DFT results

crystal  case  functional  remark  +5/+4 trap level above the valence band edge of amorphous InGa3Zn2O8 [eV]  trap level (+5/+4) below EC of a-InGa3Zn2O8 [eV]  +5/+4 trap level above the valence band edge of amorphous Al2O3 [eV]  trap level (+5/+4) below EC of a-Al2O3 [eV]
N_O near the a-Al2O3/a-InGa3Zn2O8 interface  0.2 Å from interface 1 in a-InGa3Zn2O8, coordinated by 1 Al, 1 Ga and 1 Zn  DFT-HSE06  one site in one model; the glass itself may hold the carrier; a nearby site is lower; a lower state of another sort isn't counted; includes a wider rearrangement of the stack; not converged with the cell's size; an unsure charge correction; its depth differs with its charge; this method missed its lab check  0.56  2.30  0.30  5.14